Calculated properties

We ran PBEsol+U on orthorhombic MnMgRbCsF6 (Pmmm, orthorhombic) (remark: doubtful) and found that its hole effective mass (harmonic mean over directions) is 1.775 m_0.

When monoclinic intermetallic Zr2RhAu6(1 0 0) (C2/m, monoclinic) (d_slab = 12.0 Å) is calculated with WC, the density of states N(E) averaged over approximately EF ± 0.2 eV is 0.658 states/eV per atom.

We ran DFT (LDA) on a neutral Fe-site vacancy (V_Fe) in hexagonal manganese iron germanide (Mn5FeGe3) (P6_3/mcm, hexagonal) (vs. pure elements, 36 atoms/cell) (remark: doubtful: it includes the strain energy of another functional's geometry) and found that its E_f is 0.79 eV.

We ran PET-MAD-S 1.6 (machine-learned potential) on rhombohedral intermetallic AgAl6(11-20) (R-3m, rhombohedral) (d_slab = 4.3 Å) and found that its specific surface energy is 1.08 J/m^2.